Calculated properties

Q: What does r²SCAN+rVV10 give for C–H glass (56 at.% C and 44 at.% H, 2.308 g/cm3) (remark: a learned potential made the glass; the glass is under strong stress; this method failed its lab check; its conductivities tend to be low)?
A: The Allen-Feldman thermal conductivity at 100 K is 0.397 W/m-K, the Allen-Feldman thermal conductivity at 150 K is 0.692 W/m-K, the Allen-Feldman thermal conductivity at 200 K is 0.958 W/m-K, the Allen-Feldman thermal conductivity at 250 K is 1.19 W/m-K, the Allen-Feldman thermal conductivity at 400 K is 1.69 W/m-K and the Allen-Feldman thermal conductivity at 500 K is 1.90 W/m-K.